Compound & Case & Theory & Remark & Result \\
\hline
O_i near the a-HfO₂/a-InGa₃Zn₂O₈ interface & 3.4 Å into the amorphous HfO2 from interface 2, bonded to 2 Hf + 1 O at charge +2, bonded to 3 Hf at charge -2 & TASK & one site in one model; a metastable level in HSE06; the glass itself may hold the carrier; the defect moves or rebonds away from this site; its depth differs with its charge; the same calculation in HSE06 missed its lab check & 0/-1 CTL referenced to the VBM of amorphous InGa₃Zn₂O₈ 0.68 eV; 0/-2 CTL referenced to the VBM of amorphous InGa₃Zn₂O₈ 0.48 eV; -1/-2 CTL referenced to the VBM of amorphous InGa₃Zn₂O₈ 0.27 eV \\
B_i near the a-Al₂O₃/a-InGa₃Zn₂O₈ interface & 1.4 Å into the amorphous InGa3Zn2O8 from interface 2, bonded to 4 O at charge +3, bonded to 1 Ga + 2 O at charge +1 & r2SCAN & one site in one model; one charge is only metastable; includes a wider rearrangement of the stack; not converged with the cell's size; an unsure charge correction; its depth differs with its charge; the same calculation in HSE06 missed its lab check & +3/+2 CTL referenced to the VBM of amorphous InGa₃Zn₂O₈ 4.35 eV \\